Crystal, Symmetry, System, Theory, Remark, Result
hexagonal lanthanum(III) oxide, P-3m1, "Y_La–N_O complex, charge 0, spin 1/2, on the O site with 6 La at a mean 2.73 Å, about Cs symmetry, nucleus: O with 4 La at 2.37 to 2.45 Å, 3.16 Å from the atom with the most spin", r²SCAN on HSE06 geometries, -, ¹⁷O quadrupolar coupling constant CQ -0.50 MHz; spin-up minus spin-down electron count in the atom's Voronoi cell 0.011 electrons
fluorinated (-111) facet of m-HfO2 (θ_F = 18.3 nm⁻²), -, "N atom (bonded to 3 Si) of intact adsorbed trisilylamine, surface coverage 0.76 nm⁻²", PBEsol ΔSCF on r²SCAN+rVV10 geometries, "its lab check passed, but had no case like this; the surface is metastable, as it has a lower form; a bond of the surface opens", "N 1s core-level binding energy (CLBE, from the surface's pre-adsorption vacuum level, aligned to one measured peak) 403.80 eV"
"hydroxylated α-cristobalite SiO2(101) (single silanols, 4.9 OH/nm²)", -, "band of the O-C stretch of CH3 bonded to O (the lower in wavenumber of 2 such; one mode per cell) at the reacting site after the step Hf-O-H* + Ti(OMe)4 → Hf-O-Ti(OMe)3* + MeOH (earlier: HfCl4 binds at O-H and loses Cl as HCl, then H2O replaces the grafted group's Cl with OH, releasing HCl (three times)), simulation cell of 1.6 nm²", r²SCAN+rVV10, not checked against measurements; the product may have lower forms, infrared band strength per cell for out-of-plane polarisation 28 km/mol
W-O bond breaking by H3PO4(aq) in WO3 modeled as a WO2(OH)-OWO2OH cluster, -, "pathway with the entering group first bound to the metal, at 1 M etchant with 4 more explicit waters", ωB97M-V/SMD//B3LYP-D4, "this method missed its lab check; the vibrations don't confirm a saddle; includes the metal's uptake of water; the metal may hold too few waters; forms with a further bridge, which can be much lower, were left out", electronic energy of TS1 (W–O bond formation) relative to the isolated reactants -106.6 kJ/mol
rutile TiO2, P42/mnm, "Mg on Ti's site next to a vacancy of O, charge -1, spin 1/2, about C1 symmetry, nucleus: Ti with 6 O at 1.97 to 2.05 Å, with the most spin", r²SCAN on HSE06 geometries, "hardly checked against measurements for such a metal; the orbital term is left out, and may be large; in a test radical the isotropic part was over 25% off the all-electron value", ⁴⁷Ti anisotropic hyperfine coupling b (A∥ = a + 2b) 8.58 MHz
the aqueous cleavage of the Si-N bond of Si(NHSiH3)2(NH2)-NH2 (a cluster model of silicon nitride) by HO2⁻ (keeping its O-O bond), -, "3 further explicit waters, etchant at 1 mol/L, associative path", ωB97M-V/SMD//B3LYP-D4, this method missed its lab check; ωB97M-V's Si-N barriers are far below those from measured etch rates, "gas-phase electronic component of the free-energy barrier at 25 °C -68.2 kJ/mol; continuum solvation contribution to ΔG‡ at 25 °C 41.2 kJ/mol; zero-point correction to the Gibbs free energy barrier at 25 °C 10.1 kJ/mol; ΔH_therm contribution to ΔG‡(25 °C) -0.9 kJ/mol; ΔG‡ − ΔH‡ at 25 °C (entropic term, −TΔS‡) 54.8 kJ/mol"
protolytic elimination of HCl from SiHCl3 + (CH3)3CNH2 to form SiHCl2NHC(CH3)3 in the gas phase, -, -, ωB97X-D3(BJ), -, "entropy of activation at 298 K with respect to the free reactants (singlet channel, 1 bar standard state) -182.4 J/(mol K); ZPE(TS) − ΣZPE(isolated reactants) for the singlet path 3.1 kJ/mol"
tetragonal (P42/nmc) Hf0.5Zr0.5O2:Li with Li at a cation-site fraction of 6.25% and compensating V_O at an O-site fraction of 4.69%, -, "zero external stress, random alloy modelled by one Hf15Zr15Li2O61 SQS", hybrid DFT (HSE06), "the same calculation in r2SCAN+rVV10 missed its lab check; the tetragonal cell is distorted, and is tetragonal only on average; the cell is held, and may deform if free; nearer to cubic than to tetragonal", "εr^S (static, mean) 38.1; smallest principal component of the clamped static dielectric tensor 30.4; middle principal static relative permittivity at fixed strain 34.3; largest principal static relative permittivity ε^S 49.7"